DFT results

Task: estimate the HSE06 + SOC result for CdSe/InAs on CdSe(110) (remark: this method failed a lab check: barrier for electrons).
Answer: conduction band lineup (InAs measured from CdSe) -0.315 eV

Q: What does r2SCAN+rVV10 give for Fm-3m NiO(100) on Fd-3m C(100)?
A: The minimum distance across the interface d_min is 1.43 Å.

Task: estimate the r²SCAN result for ordered Ga0.25Al0.75P [P-43m, no. 215].
Answer: bulk elastic modulus 90 GPa

Q: What does r2SCAN+rVV10 give for V4CN [P-3m1, no. 164]?
A: The average volume per atom is 10.5 A^3/atom.

Q: What does r2SCAN+rVV10 with HSE06 band edges give for zinc oxide (0001)B deposited on hexagonal molybdenum disulfide (0001), coincidence cell 2?
A: The valence band lineup (ZnO measured from MoS2) is 0.138 eV and the conduction band lineup (ZnO measured from MoS2) is 1.21 eV.

Q: What does r2SCAN+rVV10 give for a calcium sulfide (100)/LaAsTe(001) junction?
A: The interfacial work of separation is 0.797 J/m^2, the minimum distance across the interface d_min is 2.96 Å and the interface dipole barrier is -0.798 eV.

Q: What does a dielectric-dependent hybrid + SOC give for NaTa0.25Sb0.75O3/PbSnO3 on GdScO3(001)?
A: The valence band lineup (NaTa0.25Sb0.75O3 measured from PbSnO3) is -1.11 eV, the computed band gap Eg of NaTa0.25Sb0.75O3 is 3.91 eV and the computed band gap Eg of PbSnO3 is 3.22 eV.

Task: estimate the r2SCAN+rVV10 with HSE06 band edges result for scandium chloride (0001) deposited on sodium bismuthate (0001).
Answer: valence band lineup (ScCl3 measured from NaBiO3) -1.65 eV and conduction band lineup (ScCl3 measured from NaBiO3) 0.866 eV

Q: What does r2SCAN+rVV10 with HSE06 band edges give for beryllium telluride (110) deposited on copper tantalum sulfide (110)?
A: The valence band lineup (BeTe measured from Cu3TaS4) is 0.883 eV and the conduction band lineup (BeTe measured from Cu3TaS4) is 0.420 eV.

Q: What does r2SCAN+rVV10 give for a LaZn5(10-10)/cadmium chloride (0001) junction, coincidence cell 2?
A: The minimum distance across the interface d_min is 2.52 Å and the interface dipole barrier is -1.20 eV.

Task: estimate the r2SCAN+rVV10 result for a lithium fluoride (100)/Bi2GeO5(110) junction.
Answer: interfacial work of separation 0.473 J/m^2, minimum distance across the interface d_min 2.02 Å and interface dipole barrier 0.732 eV

Task: estimate the r²SCAN result for Be3Ga8GeSi2B2As16 [P1].
Answer: computed direct band gap 1.00 eV

Q: What does r2SCAN+rVV10 with HSE06 band edges give for barium selenide (100) deposited on magnesium stannide (110)?
A: The valence band lineup (BaSe measured from Mg2Sn) is -2.71 eV and the conduction band lineup (BaSe measured from Mg2Sn) is -0.0842 eV.

Q: What does r2SCAN+rVV10 with HSE06 band edges give for pentatitanium trisilicide (10-10)/niobium iron antimonide (110) (remark: this method failed a lab check: a barrier's change between two metals on one substrate)?
A: The n-type SBH is 0.408 eV and the p-type SBH is 0.847 eV.

Q: What does r2SCAN+rVV10 give for an iron(100)/strontium stannate (010) junction?
A: The minimum distance across the interface d_min is 1.96 Å and the interface dipole barrier is 0.0784 eV.

Task: estimate the r2SCAN+rVV10 result for molybdenum(110)/niobium nitride (110).
Answer: interfacial work of separation 4.25 J/m^2, min(W_sep, 2γ_metal) 4.25 J/m^2, contact angle θ 74.9 deg and interfacial distance 1.90 Å